Calculated properties

| Compound | Symmetry | System | Functional | Remark | Result |
|---|---|---|---|---|---|
| P1 Ta1 | I41md, #109 | unsupported (100) film with a thickness of 0.66 nm, made, 4-atomic-layer-thick film | RPBE on rescaled r2SCAN geometries | not checked against measurements | energy per atom relative to the bulk crystal at 0 K 0.739 eV/atom; excess energy normalized by the nominal surface area at 0 K 2.46 J/m² |
| Ir | Fm-3m, #225 | unsupported (100) film with a thickness of 0.19 nm, made, thickness of 1 atomic plane | r2SCAN | not checked against measurements; the relaxation wasn't fully converged; magnetic here, unlike the bulk, perhaps spuriously | energy per atom relative to the bulk crystal at 0 K 2.986 eV/atom; excess energy normalized by the nominal surface area at 0 K 3.22 J/m² |
| Pt | Fm-3m | free-standing 0.23 nm thick (111) film, 1 atomic layer | PBEsol | not checked against measurements | energy per atom relative to the bulk crystal at 0 K 1.460 eV/atom; excess energy normalized by the nominal surface area at 0 K 1.76 J/m² |
| Au | Fm-3m | free-standing 0.95 nm thick (111) film, 4 atomic layers | PBEsol on rescaled r2SCAN geometries | not checked against measurements | energy per atom relative to the bulk crystal at 0 K 0.223 eV/atom; excess energy normalized by the nominal surface area at 0 K 0.99 J/m² |
| Rh | Fm-3m, #225 | unsupported (100) film with a thickness of 1.14 nm, made, 6-atomic-layer-thick film | r2SCAN | not checked against measurements | energy per atom relative to the bulk crystal at 0 K 0.391 eV/atom; excess energy normalized by the nominal surface area at 0 K 2.60 J/m² |
| Al1 Mo3 | Pm-3n, #223 | unsupported (100) film with a thickness of 0.43 nm, made, 3-layer slab, Al/Mo-terminated on both sides | r2SCAN | not checked against measurements; magnetic here, unlike the bulk, perhaps spuriously | energy ΔE above the bulk crystal at T = 0 K with Al metal as the reservoir for atoms in excess of stoichiometry 1.192 eV/atom; 0 K surface excess energy per nominal area with a metallic Al reservoir for off-stoichiometric atoms 2.73 J/m² |
| Al2 Cu1 | I4/mcm, #140 | unsupported (110) film with a thickness of 1.84 nm, made, 17 atomic planes, both surfaces truncated at the Al plane 1.35 Å above the next Al plane | r2SCAN | not checked against measurements | energy ΔE above the bulk crystal at T = 0 K with Al metal as the reservoir for atoms in excess of stoichiometry 0.111 eV/atom; 0 K surface excess energy per nominal area with a metallic Al reservoir for off-stoichiometric atoms 1.13 J/m² |
| Nb | Im-3m, #229 | freestanding NW (wire axis ∥ [111], D = 0.57 nm), 4-atom repeat unit | r2SCAN | not checked against measurements; magnetic here, unlike the bulk, perhaps spuriously | energy per atom relative to the bulk crystal at 0 K 2.084 eV/atom; excess energy normalized by the nominal surface area at 0 K 2.60 J/m² |
| Mo1 Si2 | I4/mmm, #139 | freestanding NW (wire axis ∥ [100], D = 1.65 nm), modeled as a periodic Mo17Si34 cell of 51 atoms | RPBE on rescaled r2SCAN geometries | not checked against measurements | energy per atom relative to the bulk crystal at 0 K 0.464 eV/atom; excess energy normalized by the nominal surface area at 0 K 2.25 J/m² |
| Cu | Fm-3m, #225 | freestanding NW (wire axis ∥ [111], D = 0.99 nm), 42-atom repeat unit | r2SCAN | not checked against measurements | energy per atom relative to the bulk crystal at 0 K 0.560 eV/atom; excess energy normalized by the nominal surface area at 0 K 1.95 J/m² |
| Os | P63/mmc, #194 | unsupported (0001) film with a thickness of 0.65 nm, made, 3-atomic-layer-thick film | RPBE on rescaled r2SCAN geometries | not checked against measurements | energy per atom relative to the bulk crystal at 0 K 0.725 eV/atom; excess energy normalized by the nominal surface area at 0 K 2.63 J/m² |
| CoAl | Pm-3m | free-standing 1.84 nm thick (100) film, 13 atomic layers, both faces Al-terminated | r2SCAN on rescaled PBEsol geometries | not checked against measurements | energy ΔE above the bulk crystal at T = 0 K with Al metal as the reservoir for atoms in excess of stoichiometry 0.100 eV/atom; 0 K surface excess energy per nominal area with a metallic Al reservoir for off-stoichiometric atoms 1.30 J/m² |
| Co | P63/mmc, #194 | freestanding NW (wire axis ∥ [10-10], D = 0.56 nm), 10-atom repeat unit | r2SCAN on rescaled PBEsol geometries | not checked against measurements | energy per atom relative to the bulk crystal at 0 K 1.306 eV/atom; excess energy normalized by the nominal surface area at 0 K 2.77 J/m² |
| N1 Ta1 | P-6m2, #187 | unsupported (10-10) film with a thickness of 0.51 nm, made, asymmetric slab of 4 atomic layers, Ta-terminated top surface | PBEsol on rescaled r2SCAN geometries | not checked against measurements | energy per atom relative to the bulk crystal at 0 K 0.789 eV/atom; excess energy normalized by the nominal surface area at 0 K 3.01 J/m² |
| Al1 Ru1 | Pm-3m, #221 | unsupported (111) film with a thickness of 0.78 nm, made, 9-layer slab, Al-terminated on both sides | r2SCAN | not checked against measurements | energy ΔE above the bulk crystal at T = 0 K with Al metal as the reservoir for atoms in excess of stoichiometry 0.422 eV/atom; 0 K surface excess energy per nominal area with a metallic Al reservoir for off-stoichiometric atoms 1.97 J/m² |
| Al1 Ni1 | Pm-3m, #221 | unsupported (110) film with a thickness of 1.42 nm, made, 7-atomic-layer-thick film | PBEsol on rescaled r2SCAN geometries | not checked against measurements | energy per atom relative to the bulk crystal at 0 K 0.188 eV/atom; excess energy normalized by the nominal surface area at 0 K 1.82 J/m² |
| Mo | Im-3m | free-standing 1.37 nm thick (111) film, 15 atomic layers | RPBE on rescaled r2SCAN geometries | not checked against measurements | energy per atom relative to the bulk crystal at 0 K 0.412 eV/atom; excess energy normalized by the nominal surface area at 0 K 2.84 J/m² |
| Al1 Ir1 | Pm-3m, #221 | freestanding NW (wire axis ∥ [100], D = 0.48 nm), modeled as a periodic Al2Ir2 cell of 4 atoms | PBEsol on rescaled r2SCAN geometries | not checked against measurements | energy per atom relative to the bulk crystal at 0 K 2.027 eV/atom; excess energy normalized by the nominal surface area at 0 K 2.90 J/m² |
| Nb1 Si2 | P6222, #180 | unsupported (10-10) film with a thickness of 0.37 nm, made, 5 atomic planes, both surfaces truncated at the Si plane 0.66 Å above the next Si plane | r2SCAN | not checked against measurements | excess energy with respect to bulk at 0 K with diamond-cubic silicon as the reference for surplus atoms 0.826 eV/atom; excess energy normalized by nominal surface area (T = 0 K, extra atoms referred to diamond-phase Si) 1.67 J/m² |
| WSi2 | I4/mmm | free-standing 1.65 nm diameter [110] nanowire, 72 atoms per repeat, as W24Si48 | r2SCAN | not checked against measurements; magnetic here, unlike the bulk, perhaps spuriously | energy per atom relative to the bulk crystal at 0 K 0.524 eV/atom; excess energy normalized by the nominal surface area at 0 K 2.57 J/m² |
| W | Im-3m, #229 | unsupported (110) film with a thickness of 0.45 nm, made, 2-atomic-layer-thick film | r2SCAN | not checked against measurements | energy per atom relative to the bulk crystal at 0 K 1.489 eV/atom; excess energy normalized by the nominal surface area at 0 K 3.35 J/m² |
| As1 Nb1 | I41md, #109 | unsupported (100) film with a thickness of 0.69 nm, made, 4-atomic-layer-thick film | PBEsol on rescaled r2SCAN geometries | not checked against measurements | energy per atom relative to the bulk crystal at 0 K 0.770 eV/atom; excess energy normalized by the nominal surface area at 0 K 2.45 J/m² |
| Si2 Ti1 | Fddd, #70 | freestanding NW (wire axis ∥ [010], D = 0.81 nm), a < b < c setting, 30 atoms per wire unit cell, composition Ti10Si20 | PBEsol on rescaled r2SCAN geometries | not checked against measurements; partly reconstructed from the ideal cut | energy per atom relative to the bulk crystal at 0 K 0.907 eV/atom; excess energy normalized by the nominal surface area at 0 K 2.11 J/m² |
| Ru2Si | Pnma | free-standing 0.43 nm diameter [100] nanowire, 6 atoms per repeat, as Ru4Si2 | r2SCAN | not checked against measurements; magnetic here, unlike the bulk, perhaps spuriously | energy per atom relative to the bulk crystal at 0 K 2.030 eV/atom; excess energy normalized by the nominal surface area at 0 K 2.71 J/m² |